ordered PdTe0.25Se0.25S1.5 [No. 1]
functional: rev-vdW-DF2
remark: doubtful: it relaxed to a cell whose proportions differ from the given one's by over 8%
Pd2SeS3–Pd2TeS3 mixing energy (Pc endmembers as reference): 3.033 meV atom⁻¹